We ran r2SCAN on Mn hopping between interstitial positions in monoclinic HfO₂ (path: the lowest for long-range travel along one line, charge +2) (remark: a change of spin could lower the barrier; the supercell may bias an open shell's anisotropy; not checked against measurements) and found that its lowest principal value of the elastic dipole difference, saddle point minus orientation-averaged ground state (positive = expansive) is 0.9 eV, its second-largest eigenvalue of the migration dipole tensor P_sad − ⟨P_gs⟩, ground state averaged over its orientations, positive sign for dilation is 8.4 eV and its maximum eigenvalue of the elastic dipole difference P_saddle − ⟨P_gs⟩, with ⟨ ⟩ the average over orientations (positive = expansive) is 20.2 eV. We ran PBEsol on He hopping between interstitial positions in 4H-SiC (space group #186) (path: the lowest for long-range travel within one plane, charge 0) (remark: a rival form or path lies close; not checked against measurements) and found that its lowest principal value of the elastic dipole difference, saddle point minus orientation-averaged ground state (positive = expansive) is -4.5 eV, its second-largest eigenvalue of the migration dipole tensor P_sad − ⟨P_gs⟩, ground state averaged over its orientations, positive sign for dilation is 5.4 eV and its maximum eigenvalue of the elastic dipole difference P_saddle − ⟨P_gs⟩, with ⟨ ⟩ the average over orientations (positive = expansive) is 8.4 eV. We ran DD-r²SCAN on Sn hopping between interstitial positions in monoclinic ZrO₂ (path: the lowest for long-range travel along one line, charge +4) (remark: not checked against measurements) and found that its lowest principal value of the elastic dipole difference, saddle point minus orientation-averaged ground state (positive = expansive) is 0.4 eV, its second-largest eigenvalue of the migration dipole tensor P_sad − ⟨P_gs⟩, ground state averaged over its orientations, positive sign for dilation is 5.0 eV and its maximum eigenvalue of the elastic dipole difference P_saddle − ⟨P_gs⟩, with ⟨ ⟩ the average over orientations (positive = expansive) is 18.8 eV. When Ag hopping between interstitial positions in alpha-Al₂O₃ (space group #167) (path: the lowest for long-range travel within one plane, charge +1) is calculated with HSE06 (remark: a rival form or path lies close; not checked against measurements), the lowest principal value of the elastic dipole difference, saddle point minus orientation-averaged ground state (positive = expansive) is -7.4 eV, the second-largest eigenvalue of the migration dipole tensor P_sad − ⟨P_gs⟩, ground state averaged over its orientations, positive sign for dilation is -3.2 eV and the maximum eigenvalue of the elastic dipole difference P_saddle − ⟨P_gs⟩, with ⟨ ⟩ the average over orientations (positive = expansive) is 9.2 eV.